Computed values

Q: What does PW91 give for Ag (Fm-3m) (-1% biaxial strain parallel to (001))?
A: The resistivity times mean free path, ρλ (in the basal plane) is 8.354 10⁻¹⁶ Ω m² and the resistivity times mean free path, ρλ (along c) is 8.301 10⁻¹⁶ Ω m².